DFT results

EuIrSi$_3$ (#107) by r2SCAN -> net magnetic moment μ 0.00 μ_B/atom
Hf$_3$FeCo$_8$ (#160) by r2SCAN -> net magnetic moment μ 1.07 μ_B/atom
LaIrGe (#109) by r2SCAN -> net magnetic moment μ 0.00 μ_B/atom
PrRu₂Al₁₀ (No. 63) by r2SCAN (remark: 4f moments left out) -> net magnetic moment μ 0.00 μ_B/atom
wurtzite-stannite Cu2ZnGeS4 (Pmn21) by r2SCAN+rVV10 -> net magnetic moment μ 0.00 μ_B/atom
HfTiN (P3m1) by r2SCAN (remark: the magnetic order is undecided) -> net magnetic moment μ 0.09 μ_B/atom
ordered Mg$_{0.2}$Hg$_{0.8}$S (#82) by r2SCAN+rVV10 -> net magnetic moment μ 0.00 μ_B/atom
Ga2ZrO5 (Pnma) by r2SCAN -> net magnetic moment μ 0.00 μ_B/atom